Simulation summary

formula  case  functional  remark  min E_seg vs. substitutional solute in bulk MoSi2 (E_seg < 0: segregation favored) [eV]
Zn-for-Mo substitution at the (112)[1-10] symmetric tilt grain boundary in MoSi2 with the C11b structure  area per solute atom of 0.82 nm²  RPBE  not checked against measurements  -1.03